## LiNbO3-type LiTaO3, barium atom occupying a lithium lattice site
DD-RSH-CAM results
nearest-neighbor Ba-O distance (charge state +1): 2.37 angstrom
off-center distance of the Ba dopant, charge state +1: 0.50 angstrom
nearest-neighbor Ba-O distance (charge state 0): 2.38 angstrom
off-center distance of the Ba dopant, charge state 0: 0.47 angstrom